formula	space group	functional	energy above hull (E_hull) [meV atom⁻¹]	atomisation energy per atom [eV/atom]	D_calc [g/cm^3]	ΔH_f (incl. SOC) [eV/atom]
K₄Rh₃IrSe₈	R3̄m	r2SCAN meta-GGA	2	3.79	5.85	-0.843